First-principles data

Compound; Symmetry; System; Theory; Remark; Result; experiment
potassium tantalate (KTaO3); C2/m, monoclinic; Hf-for-Ta substitution (Hf_Ta), 1 in 6; optB88-vdW; -; "calculated width of the largest electronic gap close to E_F 3.147 eV; calculated HOMO-LUMO energy gap ΔE_HL 0.811 eV"; KTaO3 (Pm-3m): band gap 3.5 eV (n-type)
Na2LaO6I; R-3, rhombohedral; -; PBEsol+D3; -; "calculated width of the largest electronic gap close to E_F 2.372 eV; calculated HOMO-LUMO energy gap ΔE_HL 2.372 eV"; -
NaLuRuH6; F-43m, cubic; -; DFT-PBEsol; -; "calculated width of the largest electronic gap close to E_F 2.546 eV; calculated HOMO-LUMO energy gap ΔE_HL 2.546 eV"; -
CuHg2AlS4; I-4, tetragonal; Bi-for-Hg substitution (Bi_Hg) (site 2 of 2), 1 in 10; HLE16; -; "calculated width of the largest electronic gap close to E_F 1.517 eV; calculated HOMO-LUMO energy gap ΔE_HL 0.000 eV"; -
Cu2ZnIn2S5; P1; -; DFT-HSE06; -; "calculated width of the largest electronic gap close to E_F 1.191 eV; calculated HOMO-LUMO energy gap ΔE_HL 1.191 eV"; -
CdCN2; R-3m; Ru substituting for Cd, 1 in 8; DFT-HSE06; -; "calculated width of the largest electronic gap close to E_F 2.376 eV; calculated HOMO-LUMO energy gap ΔE_HL 2.376 eV"; -
Al2TaNbO8; Cm, monoclinic; N-for-O substitution (N_O) (site 8 of 8), 12.5% N; DD-RSH-CAM; -; "calculated width of the largest electronic gap close to E_F 4.292 eV; calculated HOMO-LUMO energy gap ΔE_HL 4.292 eV; net μ_spin per cell 1 μB; maximum atom-resolved spin moment 0.576 μB"; -
Al3PSb2; Pm, monoclinic; -; optB86b-vdW; -; "calculated width of the largest electronic gap close to E_F 0.713 eV; calculated HOMO-LUMO energy gap ΔE_HL 0.713 eV"; -
ZnSnGe2O7; C2, monoclinic; Sb-for-Sn substitution (Sb_Sn), 1 in 4; DFT-r2SCAN; -; "calculated width of the largest electronic gap close to E_F 2.564 eV; calculated HOMO-LUMO energy gap ΔE_HL 0.000 eV"; -
Sr2YAsO6; R-3; neutral O vacancy, 30-atom cell; DFT-HSE06; -; "calculated width of the largest electronic gap close to E_F 3.666 eV; calculated HOMO-LUMO energy gap ΔE_HL 3.666 eV"; -
wolframite-type scandium tantalate; P2/c, monoclinic; -; evGW0@r2SCAN; -; "calculated width of the largest electronic gap close to E_F 6.337 eV; calculated HOMO-LUMO energy gap ΔE_HL 6.337 eV"; -
platinum(II) sulfide (PtS); P42/mmc, tetragonal; Mo-for-Pt substitution (Mo_Pt), 5% Mo; DFT-HSE06; doubtful: the cells may differ in a second way, such as a distortion that only some of them made, so their differences needn't come from the stated change; "calculated width of the largest electronic gap close to E_F 0.531 eV; calculated HOMO-LUMO energy gap ΔE_HL 0.531 eV; net μ_spin per cell 0.000 μB; maximum atom-resolved spin moment 0.005 μB"; undoped PtS (tetragonal, B17, P42/mmc): optical gap 0.8 eV (polycrystal)
Ca4Mg3H14; P-62m; neutral H vacancy (12-fold site), 63-atom cell; DFT-HSE06; -; "calculated width of the largest electronic gap close to E_F 2.562 eV; calculated HOMO-LUMO energy gap ΔE_HL 1.328 eV; net μ_spin per cell 1 μB; maximum atom-resolved spin moment 0.043 μB"; -
TiSiC2; P-4m2, tetragonal; neutral missing C atom (v_C) (next to 2 Si and 2 Ti), 32-atom cell; vdW-DF-cx; doubtful; calculated width of the largest electronic gap close to E_F 0.243 eV; -
magnesium orthosilicate (Mg2SiO4); I-42d, tetragonal; -; r2SCAN+D3(BJ)-ATM; -; "calculated width of the largest electronic gap close to E_F 5.526 eV; calculated HOMO-LUMO energy gap ΔE_HL 5.526 eV"; Mg2SiO4 (forsterite, Pnma): band gap 8.4 eV (single crystal)
Mg3ZnO4; C2/m, monoclinic; -; DFT-HSE06; -; "calculated width of the largest electronic gap close to E_F 4.186 eV; calculated HOMO-LUMO energy gap ΔE_HL 4.186 eV"; -